Simulation summary

| Compound | Case | Theory | Remark | Fermi contact term for ⁶⁹Ga [MHz] | Axial hyperfine coupling constant b of ⁶⁹Ga (with A∥ = a + 2b) [MHz] |
|---|---|---|---|---|---|
| wurtzite gallium(III) nitride | nearest-neighbor N_i–Si_Ga pair, charge +1, spin 1/2, about Cs symmetry, nucleus: Ga with 4 N at 1.96 Å, 2.9 Å from the atom with the most spin | HSE | the isotropic part lacks core polarization | -10.8 | 0.78 |